Computed values

the Σ43 (761)[-111] symmetric tilt grain boundary in bcc W by DFT (r2SCAN) (remark: not checked against measurements) => work of separation to the crystal's plain, relaxed faces 5.19 J/m², work of cleaving the perfect crystal on the boundary's planes 7.37 J/m²
[1-10] asymmetric tilt grain boundary Σ11 (77-1)//(-5-57) of fcc silver by DFT (r2SCAN) (remark: not checked against measurements; a lower structure may exist; may depend on the cell's size) => work of separation to the crystal's plain, relaxed faces 1.62 J/m²